Simulation summary

With ωB97X-D3(BJ), we obtain for the initial complex of SnH3(CH3) with BH3 on the gas-phase ligand-exchange pathway to SnH4 + BH2CH3 (spin multiplicity 1) a r_B–C (bond formed during the reaction) of 3.43 angstrom and a B–C Mayer BO (bond made in the reaction) of 0.00. With ωB97X-V, we obtain for the transition state for the gas-phase ligand-exchange reaction Co(CH2CHCH2)(CO)3 + BCl3 → CoCl(CO)3 + BCl2CH2CHCH2 (singlet channel, step 2 out of 2) a r_B–C (bond formed during the reaction) of 1.57 angstrom and a B–C Mayer BO (bond made in the reaction) of 1.15. With ωB97X-D3(BJ), we obtain for gaseous BMe2(OPh)⁺ (doublet, cation of: dimethyl(phenoxy)borane) a B–C distance (center to ligand) of 1.549 angstrom, a distance between B and O of 1.451 angstrom, a ∠C–B–C of 128 °, a minimum bond angle θ(C–B–O) of 114 ° and a maximum bond angle θ(C-B-O) of 117 °. With ωB97X-D3(BJ), we obtain for the product complex for the gas-phase ligand-exchange reaction InH2(CH3) + BH3 → InH3 + BH2CH3 (spin multiplicity 1) a r_B–C (bond formed during the reaction) of 1.60 angstrom and a B–C Mayer BO (bond made in the reaction) of 1.16.